First-principles data

DFT-r2SCAN predicts that a Pb-on-Mn substitution in orthorhombic lutetium manganite (12.5% Pb) has a cell spin magnetic moment of 27 μ_B and a largest atomic spin magnetic moment of 3.473 μ_B.